DFT results

Task: estimate the r2SCAN result for cubic Mg6SiO8 (space group Fm-3m).
Answer: self-trapped hole level depth 2.43 eV and self-trapping energy EST of a hole 0.828 eV

Q: What does r2SCAN+D4 give for rhombohedral Ge3Te4 (space group R-3m)?
A: The bulk modulus B is 36 GPa.

Q: What does r2SCAN with the RPA's correction give for a neutral palladium vacancy in AuCu3-type YPd3?
A: The formation energy of a neutral Pd vacancy including the random phase approximation correction is 1.79 eV.

Q: What does RPBE give for the (2 1 0) surface of orthorhombic MnFeGa (space group Pnma)?
A: The RPBE ΔE_ads(*O) is -0.433 eV.

Task: estimate the the study of a defect (r2SCAN, against HSE06's band edges) result for interstitial zinc in hexagonal lanthanum heptatantalate (space group P-6c2).
Answer: E_f(defect) at EF = (EV + EC)/2 for the most favorable chemical potentials -0.99 eV and interstitial formation energy at mid-gap (elemental reference) -0.99 eV

Task: estimate the r2SCAN+rVV10 result for Mn2NbS6 (space group P-31m).
Answer: G 22 GPa and Young's modulus (Y) 55 GPa

Q: What does r2SCAN give for SrY2S4 (space group Pnma)?
A: The bulk modulus B is 63 GPa.

Task: estimate the r2SCAN result for Fe3CoAl4 (space group P4/mmm).
Answer: formation energy per atom -0.30 eV per atom